Simulation summary

Formula & Symmetry & Case & Method & Remark & Substitution energy [eV] \\
\hline
Ti3Cu & Pm-3m & Ta substituting for Ti, 1 in 24 & PET-OMat-S (machine-learned potential) & - & 0.13 \\
B1 Pt2 Y1 & P3_212 & Al substitutional on Pt (Al_Pt), site fraction 1/18 & r2SCAN+rVV10 & doubtful & 2.32 \\
Pd2Ge & P31m & Ga substituting for Pd (11-fold site), 1 in 18 & HSE & - & 0.96 \\
Re3As7 & Im-3m & Sn substituting for As (next to 1 As and 3 Re), 1 in 28 & HSE & doubtful: it includes the strain energy of another functional's geometry & -0.20 \\
Ir3 Ru3 V2 & P-6m2 & Cu substitutional on Ir (Cu_Ir), site fraction 1/9 & r2SCAN+SOC & doubtful: it includes the strain energy of another functional's geometry & 1.10 \\
O11 Sr1 Ta4 & P6_322 & Zr substitutional on Ta (Zr_Ta) (site 2 of 2), site fraction 1/8 & HSE & doubtful & 1.38 \\
Ag6 Ga1 Zn1 & P4/mmm & Ge substitutional on Ga (Ge_Ga), site fraction 1/4 & LDA & doubtful: it includes the strain energy of another functional's geometry & 0.61 \\
stannite Cu2ZnGeSe4 & I-42m & Sn substituting for Se, 1 in 16 & HSE & doubtful: it includes the strain energy of another functional's geometry & 2.62 \\
Cu1 S2 Se1 Y4 & P2/m & Cl substitutional on Se (Cl_Se), site fraction 1/4 & r²SCAN & - & 0.78 \\
MgSc2In & Fm-3m & Ca substituting for Mg, 1 in 8 & GGA-PBEsol & - & 0.95 \\
C3 Hf1 Nb1 Ta1 & P3m1 & Si substitutional on C (Si_C) (site 5 of 6), site fraction 1/24 & r²SCAN & - & 2.68 \\
Al1 As1 In4 Sb4 & P1 & Ga substitutional on In (Ga_In) (site 4 of 4), site fraction 1/12 & HSE & doubtful: it includes the strain energy of another functional's geometry & -0.06 \\
Al1 As3 In5 N3 & Cm & Se substitutional on As (Se_As) (site 2 of 3), site fraction 1/9 & r2SCAN+SOC & doubtful: it includes the strain energy of another functional's geometry & -0.60 \\
Sr2HfPtO6 & C2/m & In substituting for Hf, 1 in 4 & r²SCAN & doubtful & 7.55 \\
TaWS2Se2 & - & Sb substituting for Se (next to 1 Ta and 2 W) in a sheet, 1 in 12 & PET-OMAD-S (machine-learned potential) & - & 1.75 \\
In3 Ni2 & P-3m1 & Sb substitutional on Ni (Sb_Ni), site fraction 1/12 & GGA-PBEsol & doubtful & 2.33 \\